DFT results

| Compound | Symmetry | Case | Theory | Remark | Result |
|---|---|---|---|---|---|
| cubic cobalt metal | Fm-3m, no. 225 | free-standing (110) nanofilm (thickness 1.84 nm), number of atomic layers N = 15 | RPBE on rescaled PBEsol geometries | this method missed its lab check on elements' work functions | electron work function 4.19 eV |
| hexagonal ruthenium metal | P6_3/mmc, no. 194 | free-standing (11-20) nanofilm (thickness 0.68 nm), 5 layers of atoms, upper face decorated with ordered chlorine adatoms at an areal density of 5 nm⁻² | r²SCAN | this method missed its lab check on elements' work functions; magnetic here, unlike the bulk, perhaps spuriously | WF (avg. of top and bottom faces) 4.90 eV |
| rearranged form of bare C54-TiSi2(001), after adsorbing 0.6 O per nm² | - | A = 1.57 nm² per surface cell | rev-vdW-DF2//r2SCAN+rVV10 | a rebuilt layer, which a real surface needn't reach | E_vac − E_F 4.59 eV; change in surface work function compared with the surface before modification 0.00 eV |
| O-covered Ag(111) at a coverage of 13.9 O atoms/nm², starting from the clean surface | - | A = 0.86 nm² per surface cell | RPBE//r2SCAN+rVV10 | a rebuilt layer, which a real surface needn't reach; r2SCAN+rVV10 missed its lab check on level shifts | E_vac − E_F 5.00 eV; change in surface work function compared with the surface before modification 0.74 eV |
| MeCp-covered Rh(100) | - | lateral cell area: 1.16 nm² | rev-vdW-DF2 | - | work function of the adsorbate-covered surface at 0.9 per nm² 4.54 eV; average net Bader charge on each adsorbate at 0.9 nm^-2 -0.16 e; work function of the adsorbate-covered surface at 1.7 per nm² 4.02 eV; average net Bader charge on each adsorbate at 1.7 nm^-2 -0.24 e; work function of the adsorbate-covered surface at 2.6 per nm² 3.79 eV; average net Bader charge on each adsorbate at 2.6 nm^-2 -0.30 e |
| cubic iridium | Fm-3m, no. 225 | isolated [110] nanowire with a diameter of 2.15 nm, made, 69 atoms per unit cell | r²SCAN | this method missed its lab check on elements' work functions | electron work function 5.40 eV |